Task: estimate the r2SCAN+rVV10 result for the reaction PH2C(CH3)3(g) → PH2* + C(CH3)3* (dissociative adsorption; PH2 goes to the Ge rest atom and C(CH3)3 to the Ge adatom) at an adatom and the nearest rest atom (bare Ge and bare Ge) on clean Ge(111)-2×2 with adatoms (1.66 nm² cell).
Answer: transition-state interatomic distance of the P–Ge bond made in the reaction 2.44 Å, transition-state interatomic distance of the C–Ge bond made in the reaction 2.88 Å, R(P-C) in the transition-state geometry, bond broken 2.43 Å and lower bound on the imaginary vibrational wavenumber of the transition state 139 cm⁻¹